Computed values

According to LAK on r²SCAN geometries, an In atom (with a share of the trapped electrons; neighbours O at 2.10, 2.11, 2.12 and 2.51 Å; nearest metal Ga at 2.76 Å; 1.8 Å from the defect) at an O vacancy (charge 0; the missing O was bonded to 1 In, 1 Ga and 2 Zn; nearest metals Ga at 1.7 Å, In at 1.8 Å, Zn at 2.5 Å, Zn at 2.6 Å and Ga at 3.4 Å) in a-InGaZnO4 model prepared by cooling at 270 K/ps (remark: such values missed their lab check, which had only other elements; a learned potential made the glass) has a quadrupole coupling C_Q of ¹¹⁵In of -208 MHz and a field-gradient asymmetry η of 0.82.